First-principles data

Measurements on bulk InP (F-43m) find a band gap of 1.41 eV (direct). GGA-PBE predicts that the (110) surface of zinc-blende InP (F-43m) (8.3 Å film) has a theoretical smallest valence-to-conduction band gap at the same k-point of 1.326 eV.